Computed values

compound & case & theory & remark & stable charge with the Fermi level at the VBM of Si0.75Ge0.25 [e] & stable charge with the Fermi level at the CBM of Si0.75Ge0.25 [e] \\
\hline
a Ge dangling bond (backed by three Si) near the interface of SiO2 on relaxed Si0.75Ge0.25(001) & 0.6 Å into the Si0.75Ge0.25 from interface 2 & hybrid DFT (HSE06) & one site in one model; shallow levels aren't counted & 0.00 & -1 \\